[DFT-r2SCAN] Pu3BiH3 (plutonium bismuth hydride) in Pm-3n, no. 223: interband ε2 at 0.5 eV = 20, interband ε2 at 0.75 eV = 25, interband ε2 at 1 eV = 18, interband ε2 at 1.25 eV = 16, interband ε2 at 1.5 eV = 14, interband ε2 at 2 eV = 7.3